Simulation summary

r2SCAN+rVV10 gives the band of the Si-O stretch of O bonded to Hf and Si (mixed with the Hf-O stretch of O bonded to Hf and Si; one mode per cell) at the reacting site before the step Hf-O-H* + InMe3 → Hf-O-InMe2* + CH4 (earlier: HfCl4 binds at O-H and loses Cl as HCl, then H2O replaces the grafted group's Cl with OH, releasing HCl (three times)) on α-cristobalite SiO2(101) with 4.9 single silanols per nm² (1.6 nm² cell) a mean length of the stretching bonds of 1.608 Å, a Cartesian force constant between the bond's two atoms (along the bond) of 26.6 eV/Å² and a share of the named motion in the band of 50 %.